First-principles data

Ag1 Cd3 (#59), (201) slab | r²SCAN | E_surf: 0.58 J/m²
Cd1 Cu2 S4 Si1 (#111), (001) slab | r²SCAN (remark: may be polar) | E_surf: 1.21 J/m²
PbSn2PoTe2 (P3m1), (11-23) surface | r2SCAN+rVV10 | E_surf: 0.41 J/m²
Zn(OH)2·H2O (#1), (011) slab | r²SCAN | E_surf: 0.38 J/m²
ordered Mg0.5Cd0.5I2 (#82), (101) slab | r2SCAN+rVV10 | E_surf: 0.27 J/m²
As2 Be11 P6 Sr1 (#119), (001) slab | r2SCAN+rVV10 | E_surf: 0.90 J/m²
Se4 Si1 Tl2 Zn1 (#121), (110) slab | r²SCAN (remark: may be polar) | E_surf: 0.54 J/m²
O4 Sc6 Se5 (#12), (40-1) slab | r2SCAN+rVV10 | E_surf: 0.73 J/m²
In5GaPb4 (P4/m), (211) surface | r²SCAN | E_surf: 0.35 J/m²
LiMg5Sn5VN12 (Pc), (010) surface | r²SCAN | E_surf: 1.64 J/m²
Al1 Dy1 Ga1 (#194), (20-23) slab | r²SCAN | E_surf: 1.31 J/m²
Cu1 Ge4 La2 Rh3 (#115), (104) slab | r²SCAN | E_surf: 1.14 J/m²